With GGA-PBEsol, we obtain for the calcium tin sulfide CaSnS$_{2}$ (space group R$\bar{3}$m) an energy relative to the P4/mmm order of 48.13 meV/atom.

Calculations on Y$_{2}$WMoSi$_{2}$C (space group Cm) with HSE06 yield a density of states within about 0.2 eV of the Fermi level of 0.147 states/eV per atom.

Calculations on LaMnSbO$_{6}$ (space group P312) (+1% biaxial strain in the (0001) plane) with r2SCAN+rVV10 yield a computed band gap of 2.6 eV.

With GGA-PBEsol, we obtain for matlockite-type BaFCl (space group P4/nmm) a lowest optical phonon at the zone centre (negative if imaginary) of 80.22 cm⁻¹, a mean electronic relative permittivity of 3.055, a long-wavelength refractive index (mean over directions) of 1.748 and a birefringence (extraordinary less ordinary index) of -0.013. In experiments on it, the refractive index is 1.64 (tetragonal, at 589 nm).